Formula & Symmetry & Functional & K$_0$ [GPa] \\
\hline
cubic WNi$_3$ & Pm$\bar{3}$n & EAM (force field) & 187 \\